First-principles data

clean amorphous Al2O3, surface Al atom (bonded to 3 O, and to Cl of the adsorbate; 0.1 Å below the adsorbate-free surface's top heavy atom) beside intact adsorbed TiCl4, surface coverage 0.90 nm⁻² by r²SCAN ΔSCF on r²SCAN+rVV10 geometries (remark: its lab check passed, but had no case like this; one small patch, and a learned potential made the glass; its calibration, in a metal, may not carry over; at best metastable, as a reacted form is lower) => core-level Al 2p3/2 binding energy (from the vacuum level of the adsorbate-free surface, calibrated to one measured line) 80.06 eV
AlN(0001) with 3/4 ML of F (1 ML = one per top-layer Al atom), surface Al atom (bonded to 3 N and F; 1.8 Å below the adsorbate-free surface's top heavy atom; one of 2 alike) beside intact adsorbed HBr, surface coverage 1.00 nm⁻² by PBEsol ΔSCF on r²SCAN+rVV10 geometries (remark: its lab check passed, but had no case like this; the slab has an unscreened polarization field; the slab's own field lowers the top's lines by roughly 0.55 eV against the substrate's; its calibration, in a metal, may not carry over; at best metastable, as a reacted form is lower; a bond of the surface opens) => core-level Al 2p3/2 binding energy (from the vacuum level of the adsorbate-free surface, calibrated to one measured line) 80.73 eV